Compound  Space group  Case  measured  Method  Result
α-GeTe  R3m  +1% uniaxial strain along [11-20]  -  PBE0@PBE  theoretical minimum direct band gap 1.239 eV
CaMnSe2  I41/amd  -  -  PBE  G_Hill 30.14 GPa; E_VRH 76.72 GPa; ν (Hill average) 0.273; longitudinal wave velocity of the polycrystalline aggregate 4.604 km/s; polycrystalline transverse sound velocity 2.573 km/s
wurtzite gallium monoarsenide  -  -  GaAs (phase not stated): band gap = 1.42 eV (approximate, undoped)  B3LYP  theoretical electronic band gap 1.69 eV
CrPtS4  P2/m  +3% biaxial strain in the (100) plane  -  rVV10  electronic density of states near the Fermi level (within about 0.2 eV) 0.426 states/eV per atom; near-EF spin polarization 33.03 %; highest spin moment of any atom 2.457 μB; strain energy Es 15.37 meV/atom; average in-plane stress (σxx + σyy)/2 (tensile > 0) 4.416 GPa
Ti4W3IrSi8  Pm  at 8 GPa  -  PET-OMAD-S (machine-learned potential)  cell volume per atom 13.5 Å3/atom
cubic Mg₄MnN₄  P-43m  -  -  r2SCAN  electronic density of states near the Fermi level (within about 0.2 eV) 0.207 states/eV per atom; near-EF spin polarization 100 %
L10 NiZn  P4/mmm  -  a = 2.76, c = 3.22 Å (L1_0, small primitive tetragonal cell)  PBE  cell length a 2.711 Å; c 3.293 Å; crystal density 8.514 g/cc; average nearest-neighbor distance 2.527 Å; shortest center-to-vertex distance in the Ni coordination polyhedron 2.527 Å; maximum distance from Ni to its first-shell neighbors 2.711 Å
HfReS2Se2  P3m1  +3% biaxial strain in the (0001) plane  -  PBE+D3(BJ)  lattice strain perpendicular to the (0001) planes -0.770 %